DFT results

When a (001) slab of Ti10NbV17S48 [C2/m] is calculated with RPBE, the RPBE ΔE_ads(*S) is -1.18 eV.
When Pb2TeO6 [P312] is calculated with r2SCAN+rVV10, the average volume per atom is 15 Å³/atom.
We ran r2SCAN on a (001) slab of Ta5Cr2C5 [I4/mmm] and found that its surface energy per unit area is 1.7 J m⁻².
When Be8BCl3F16 [P6/m] is calculated with r2SCAN, the average volume per atom is 17 Å³/atom.